Computed values

Pd6PH3 (Pmma, orthorhombic) by DFT-r2SCAN -> E_f -0.23 eV atom⁻¹
V3O4 (I4/mmm, tetragonal) by DFT-r2SCAN -> E_f -2.48 eV atom⁻¹